First-principles data

r2SCAN, from the Fermi surface predicts that filled skutterudite As12Fe4La [Im-3, #204] has a mean plasma frequency of 1.14 eV. r2SCAN, from the Fermi surface gives ordered W0.5Mo0.5 [Cmmm, #65] a mean plasma frequency of 7.88 eV. r2SCAN, from the Fermi surface predicts that C4TaTi3 [Pm-3m, #221] has a mean plasma frequency of 5.22 eV. r2SCAN, from the Fermi surface predicts that Ac4GeSe3 [I4/mmm, #139] has a mean plasma frequency of 3.76 eV. r2SCAN, from the Fermi surface predicts that CTi2Zr [Cmmm, #65] has a mean plasma frequency of 3.89 eV. r2SCAN+rVV10, from the Fermi surface gives HfLiSe2 [P-3m1, #164] a mean plasma frequency of 4.31 eV. r2SCAN, from the Fermi surface gives GaRu3Sr2 [R-3m, #166] a mean plasma frequency of 4.53 eV. r2SCAN, from the Fermi surface predicts that Ba2BiO4 [I4/mmm, #139] has a mean plasma frequency of 2.81 eV.